[r2SCAN+rVV10//rev-vdW-DF2] reaction Si3H8* + I* → SiH3SiH2SiH2* + HI* on Sc/Si-terminated ScSi(010) (axes c < a < b) (remark: not checked against measurements; the program warned about an electronic state): reaction energy relative to isolated adsorbed species, without coadsorbate interactions = 2.36 eV
[r2SCAN+rVV10//rev-vdW-DF2] the reaction Nb(N(CH3)2)4* → Nb(N(CH3)2)3* + N(CH3)2* on Si-terminated NbSi2(10-12) (remark: this method puts whole depositions too far uphill): reaction energy relative to isolated adsorbed species, without coadsorbate interactions = -2.14 eV